Calculated properties

r2SCAN gives CaLaPdGa (No. 38) a Ca 3d partial density of states at the Fermi level per eV per Ca atom of 0.45, a La 5d partial density of states at the Fermi level per eV per La atom of 1.14, a La 4f partial density of states at the Fermi level per eV per La atom of 0.13, a Pd 4d partial density of states at the Fermi level per eV per Pd atom of 0.19, a Ga 4s partial density of states at the Fermi level per eV per Ga atom of 0.030 and a Ga 4p partial density of states at the Fermi level per eV per Ga atom of 1.06.